DFT results

SevenNet-l3i5 (machine-learned potential) gives LiRhSi₂ in P4/nmm, no. 129 a formation energy per atom of -0.44 eV/atom.
PBEsol gives RbCaSbCl₆ in P312, no. 149 a formation energy per atom of -1.71 eV/atom.
BEEF-vdW predicts that Ir₅NiSi₆ in C2/m, no. 12 (remark: doubtful: it includes the strain energy of another functional's geometry) has a formation energy per atom of -0.41 eV/atom.
LDA predicts that CaCoNiSi₂ in Imma, no. 74 (remark: doubtful: it includes the strain energy of another functional's geometry) has a formation energy per atom of -0.72 eV/atom.
PBEsol predicts that Cu₃Mg in Pm3̄m, no. 221 has a formation energy per atom of -0.05 eV/atom.
MACE-MPA-0 (machine-learned potential) gives SrCd₅P₄ in P3̄m1, no. 164 a formation energy per atom of -0.29 eV/atom.
r2SCAN gives Al₂SbBi in R3̄m, no. 166 a formation energy per atom of 0.12 eV/atom.
r2SCAN predicts that V₂MoSi in Ama2, no. 40 has a formation energy per atom of -0.52 eV/atom.